DFT results

| Crystal | System | Theory | Remark | Result |
|---|---|---|---|---|
| reconstructed, F-bearing fluorinated monoclinic ZrO₂(1̄11) after substitution of F for O (0.8 O sites per nm², 2 F per site) | reaction O(surface) + 2 HF(g) → 2 F(surface) + H2O(g), 1.33 nm² supercell | RPBE//r2SCAN+rVV10 | not checked against measurements; a rebuilt layer, which a real surface needn't reach | mean ΔE_rxn from zero up to this coverage -0.36 eV |
| surface-bound CH₂NH on silicon-terminated C54-TiSi₂(111) | - | detailed balance with unit sticking on rev-vdW-DF2 | this method missed its lab check on binding energies | log₁₀ of the desorption rate coefficient in s⁻¹ at 200 °C -0.3; log₁₀ of the desorption rate coefficient in s⁻¹ at 300 °C 2.9; log₁₀ of the desorption rate coefficient in s⁻¹ at 400 °C 5.0 |
| wurtzite zinc(II) oxide | substitutional nitrogen on the oxygen site, charge +1, spin 1, about C1 symmetry, nucleus: O with 4 Zn at 1.96 to 1.99 Å, 3.12 Å from the atom with the most spin | r2SCAN on HSE06 geometries | this charge is never the stable one; in a test radical the isotropic part was over 25% off the all-electron value | ¹⁷O hyperfine coupling (Axx + Ayy + Azz)/3 -4.32 MHz; anisotropic ¹⁷O hyperfine coupling constant b (A∥ = a + 2b) -3.97 MHz |
| AlH₃(N(CH₃)₃)* → AlH₃* + N(CH₃)₃* on the Al-terminated RuAl(100) surface | - | RPBE//rev-vdW-DF2 | - | ETS − EIS, with the adsorbed reactant as initial state 0.61 eV; ETS relative to the gas-phase reactant -0.67 eV |
| hydroxylated α-cristobalite SiO₂(101) (single silanols, 4.9 OH/nm²) | C atom (in C7H12HfNO; bonded to H, 2 C and Hf; one of 5 alike) of the adsorbed product of the step O-Hf(C5H5)(NMe2)2* + H2O → O-Hf(C5H5)(NMe2)(OH)* + HNMe2 (earlier: HfCp(NMe2)3 binds at O-H and loses NMe2 as HNMe2), surface coverage 0.61 nm⁻² | r2SCAN+rVV10 | the product may have lower forms | C–H bond length 1.08 angstrom; d(C–C) 1.42 angstrom; C–Hf bond length 2.49 angstrom; height above the topmost non-hydrogen atom of the adsorbate-free surface 1.9 angstrom |
| zinc blende Si₀.₅Ge₀.₅ | substitutional boron on the germanium site adjacent to a hydrogen interstitial, alloy with ordered site occupancies, energetically preferred defect structure taken separately for each charge | hybrid DFT (HSE06) | the pair may not be bound; not checked against measurements | (0/−2) transition level above the valence band 0.96 eV; shift per unit pressure of the (0/-2) defect level measured from the valence band edge, ET − EV -30 meV/GPa; pressure derivative of the (0/-2) level depth below the conduction-band minimum 13 meV/GPa |
| oxygen vacancy in 4:1:1 amorphous In-Ga-Zn oxide (In:Ga:Zn cation ratio) | - | DD-PBE0 | a learned potential made the glass; not checked against measurements; leaves out sites that trap nothing; some of its traps are shallow in r2SCAN, and may ionise in a larger cell | standard deviation among sites of the thermodynamic charge transition level (+2/0) 0.33 eV; spread (1σ) of the +2/0 defect transition level over sites, once any downhill hop has occurred in each charge state 0.31 eV; inter-site standard deviation of the ε(+2/0) transition level, same-site charge states 0.31 eV |
| monoclinic hafnia | oxygen monovacancy adjacent to a hydrogen interstitial, charge +1, at a 3-fold site of O, C1 symmetry, local vibrational mode: the highest of 2 | DFT (r2SCAN) | the H fills the vacancy | H→D isotope shift of the defect's harmonic vibrational frequency -381.0 1/cm; H/D wavenumber ratio in the harmonic approximation on deuteration of the defect 1.394 |